[PBEsol+DMFT] MnIr5 (Cmmm, no. 65): maximum dynamically screened moment of a d shell in the paramagnetic state = 2.189 Bohr magnetons, max. d-shell μ_inst = 2.865 Bohr magnetons
[PBEsol+DMFT] RhAgCu4 (P4/mmm, no. 123): maximum dynamically screened moment of a d shell in the paramagnetic state = 0.206 Bohr magnetons, max. d-shell μ_inst = 1.169 Bohr magnetons, mass enhancement m*/m = 1.193